Computed values

r2SCAN+rVV10 predicts that BaIn3Bi4 in C2/m has a DOS at the Fermi level (SOC included) of 0.44 per eV per atom.
r2SCAN+rVV10 gives CClF3 in Cmc21 a Bader partial charge averaged over C sites of 2.13 e, a Bader partial charge averaged over Cl sites of -0.13 e and a Bader partial charge averaged over F sites of -0.67 e.
r²SCAN predicts that W5NiIr6 in Immm has an occupation n_5d per W atom of 4.9, a barycentre of the filled part of the W 5d band referenced to the Fermi energy of -3.46 eV, an occupation n_3d per Ni atom of 8.8, a barycentre of the filled part of the Ni 3d band referenced to the Fermi energy of -2.05 eV, an occupation n_5d per Ir atom of 7.9 and a barycentre of the filled part of the Ir 5d band referenced to the Fermi energy of -3.79 eV.
r²SCAN gives TaCoNi4 in P6/mmm a Curie temperature (Tc) of 177 K, a mean-field transition temperature TMF of 238 K, a Weiss constant θ of 238 K and a magnon band width of 169 meV.
r2SCAN+rVV10 predicts that MgZnSe2 in P3m1 has a me* (∥ ab) of 0.15 mₑ and an effective mass of electrons along the crystallographic c axis of 0.20 mₑ.
r2SCAN+rVV10 gives ZnNiMnTe3 in P21/m a Bader partial charge averaged over Zn sites of 0.50 e, a Bader partial charge averaged over Ni sites of -0.09 e, a Bader partial charge averaged over Mn sites of 0.90 e and a Bader partial charge averaged over Te sites of -0.44 e.
r²SCAN predicts that CuMg2GaS4 in I-42m has an average Bader volume of Cu of 14.8 Å^3, an average Bader volume of Mg of 6.2 Å^3, an average Bader volume of Ga of 12.6 Å^3 and an average Bader volume of S of 31.2 Å^3.
r²SCAN gives YbCuBi in P63mc a shear modulus μ of 33.3 GPa, an elastic modulus of 83.9 GPa, a Poisson's ratio σ of 0.26, a crystal density of 10.7 g/cm3, a modulus of hydrostatic compression of 56.3 GPa and an AU of 0.57.
r²SCAN gives Sc6Pt5Sn in P2/m an interband imaginary permittivity ε″ at 3 eV of 6.8 and an interband imaginary permittivity ε″ at 5 eV of 15.
r2SCAN+rVV10 predicts that La6PtBi2 in P-62m has a net magnetic moment μ of 0.11 μ_B/atom.
HSE06 predicts that Rb3NaHg2H8 in P-3m1 has a computed minimum direct energy gap of 4.19 eV, a bandgap calculated with spin–orbit coupling (SOC) of 4.10 eV and a computed minimum direct band gap with spin-orbit coupling of 4.16 eV.
HSE06 predicts that TiV2Se4 in Fdd2 has a computed band-gap energy of 1.19 eV.